Calculated properties

With r2SCAN+rVV10 on rescaled PBEsol geometries, we obtain for the solute W on the (100) surface of cubic Cu (Fm-3m, No. 225) (surface: vicinal (9 -1 1), unreconstructed, step direction: [011], terrace width: 11.4 Å, coverage: 1 W per 7.6 Å of step, site: step-attached adatom) (remark: relaxed with another moment than this method's) a local magnetic moment on W of 2.2 Bohr magnetons.